DFT results

PET-OMat-S+D3(BJ) (machine-learned potential) gives AlAsS2Se2 [P-4] (uniaxial [110] strain of +1%) an average volume per atom of 26.0 Å³ per atom.

r2SCAN gives Al6Se7 [P21/m] (remark: doubtful: it includes the strain energy of another functional's geometry) an E_form of -0.72 eV/atom.

LDA gives ordered W0.5Mo0.5O3 [P21/m] (under biaxial strain of +1% in the (001) plane) a strain energy of 2.412 meV/atom and a mean in-plane stress σ∥ (positive = tensile) of 2.854 GPa.

PBEsol gives ordered Sc2Hf0.5Zr0.5O5 [Amm2] (under biaxial strain of -1% in the (001) plane) a calculated Eg of 4.54 eV.